Calculated properties

With r2SCAN + T-matrix and Boltzmann transport, we obtain for Cr on C's site in 4H-SiC (P63mc) (4H polytype, quasi-cubic (k) C site, charge +1, 3 unpaired electrons, Cr relaxed off the site, like an interstitial beside a vacancy, no free-carrier scattering, averaged over directions) (remark: this method missed its lab check on dopants that give free carriers; the defect's scattering is probably a little low; leaves out scattering by the defect's spin or reorientation) a concentration of defects at which the phonon thermal conductivity at 300 K falls by 10% of 2e+18 cm⁻³ and a concentration of defects at which the phonon thermal conductivity at 300 K falls by 50% of 3.7e+19 cm⁻³.
With r2SCAN meta-GGA, we obtain for Va$_{O}$–Va$_{Zn}$ in InGaZnO$_4$ (indium gallium zinc oxide) (#10) (with its cations ordered, in its lowest form at each charge) (remark: not checked against measurements) an algebraically smallest eigenvalue of P$_{ij}$, the elastic dipole tensor, in the +2 charge state with E$_F$ at the valence-band edge (positive if the crystal expands) of -4.7 eV, a middle of the three eigenvalues of the elastic dipole P, charge state q = +2, Fermi level pinned at the VBM, P > 0 for expansion of 4.7 eV and a P$_1$ in the +2 charge state for E$_F$ = E$_v$ (elastic dipole principal values ordered P$_1$ ≥ P$_2$ ≥ P$_3$, positive for dilatation of the crystal) of 9.8 eV.
With HSE06 hybrid DFT, we obtain for In$_{Si}$–Fe$_{i}$ in Si (elemental silicon) (charge +1, spin 2, about Cs symmetry, nucleus: Si with 4 Si at 2.36 to 2.41 Å and 1 Fe at 2.83 Å, 2.83 Å from the atom with the most spin) (remark: the isotropic part lacks core polarization) an isotropic HFCC of ²⁹Si of -5.72 MHz and a ²⁹Si dipolar hyperfine coupling T (A∥ = a$_{iso}$ + 2T) of 0.59 MHz.
With r2SCAN+rVV10, we obtain for ferroelectric Pca21-phase HfO$_2$ with uncompensated V_O (1.56% of O sites) ((111) film at 0% biaxial strain, Hf32O63 cell, single domain, axis 1 the long one and 3 along the polarization as counted from fluorite) (remark: not checked against measurements) a piezoelectric constant e$_{33}$ of -1.51 C/m2, a piezoelectric constant e$_{31}$ of -1.47 C/m2, a piezoelectric constant e$_{32}$ of -1.43 C/m2, a piezoelectric constant e$_{15}$ of -0.21 C/m2 and a piezoelectric constant e$_{24}$ of 0.64 C/m2.